Crystal  Symmetry  System  Theory  Remark  Surface energy γ [J/m^2]
La2Fe2Al2C  C2/m  (010) surface, 4.2 Å film  BEEF-vdW  doubtful: it includes the strain energy of another functional's geometry  1.43